At the r2SCAN+rVV10//rev-vdW-DF2 level, the reaction Al(EtCp)(CH3)2* → Al(EtCp)(CH3)* + CH3* on Al-terminated RuAl(100) (remark: the same calculation in rev-vdW-DF2 missed its lab check; an adsorbate's ring lies on the surface, and has nearly left its metal) shows a forward barrier Ea,fwd, referenced to the adsorbed reactant of 0.95 eV. At the RPBE//rev-vdW-DF2 level, the bond-breaking step N2H4* → NH2NH* + hydrogen adatom on ruthenium (0001) with a preadsorbed PF3 density of 2.9 nm⁻² (slab cell with a surface area of 1.02 nm²) shows a forward barrier Ea,fwd, referenced to the adsorbed reactant of 1.08 eV, a reverse activation energy relative to the separately adsorbed products of 1.54 eV and a ΔEa,app (covered − clean), with gas-phase reference states of -0.05 eV. According to optB88-vdW//rev-vdW-DF2, the reaction MoOCl3* → MoCl3* + O* on Mo(110) precovered with 10.7 Si per nm² (1.12 nm² cell) (remark: the same calculation in rev-vdW-DF2 missed its lab check on clean surfaces' barriers; the surface itself rearranges; only an estimate, as no saddle converged) has a forward barrier Ea,fwd, referenced to the adsorbed reactant of 0.19 eV, an Ea,app (from the gas-phase reactant) of -2.20 eV and a ΔEa,app (covered − clean), with gas-phase reference states of 2.55 eV. According to r2SCAN+rVV10//rev-vdW-DF2, Ir(CH2CHCH2)3* → Ir(CH2CHCH2)2* + CH2CHCH2* on Ir(111) with 3.1 CH2CHCH2/nm² preadsorbed (slab cell with a surface area of 1.61 nm²) (remark: the same calculation in rev-vdW-DF2 missed its lab check on clean surfaces' barriers) has a forward barrier Ea,fwd, referenced to the adsorbed reactant of 0.57 eV.